DFT results

A neutral arsenic vacancy (site 4 of 8) in In3Ga3Al2As8 (space group R3m, #160) (64-atom cell) was studied in DFT-r2SCAN (remark: doubtful), where its total spin magnetic moment of the cell equals 0.333 μ_B and its largest atomic spin magnetic moment equals 0.053 μ_B.

Within WC, the neutral magnesium self-interstitial in MgInBi (space group F-43m, #216) (24-atom cell) (remark: doubtful) is found to have a total spin magnetic moment of the cell of 0.380 μ_B and a largest atomic spin magnetic moment of 0.012 μ_B.

Molybdenum incorporated on the copper sublattice in 3R-CuGaO2 (25% Mo) was studied in vdW-DF-C09, where its total spin magnetic moment of the cell equals 4.925 μ_B and its largest atomic spin magnetic moment equals 3.507 μ_B.

Within DFT-PBEsol, a neutral iron vacancy in CaFeSbO5 (space group C2/c, #15) (32-atom cell) is found to have a total spin magnetic moment of the cell of 6 μ_B and a largest atomic spin magnetic moment of 3.250 μ_B.

Bi substituting for S (site 2 of 3) in NaScP2S6 (space group Fdd2) (1 in 24) was studied in DFT-r2SCAN, where its total spin magnetic moment of the cell equals 1 μ_B and its largest atomic spin magnetic moment equals 0.293 μ_B.

Within HLE17, C substituting for N (6-fold site) in Mg3BN3 (space group P4/mmm) (1 in 24) is found to have a total spin magnetic moment of the cell of 0.999 μ_B and a largest atomic spin magnetic moment of 0.349 μ_B.

Within r²SCAN+D3(BJ)-ATM, V substituting for Hf in HfS3 (space group P21/m) (1 in 8) is found to have a total spin magnetic moment of the cell of 1 μ_B and a largest atomic spin magnetic moment of 1.222 μ_B.

Within AM05, In substituting for Si in CdSnSiO5 (space group C2/c) (1 in 4) is found to have a total spin magnetic moment of the cell of 0.999 μ_B and a largest atomic spin magnetic moment of 0.211 μ_B.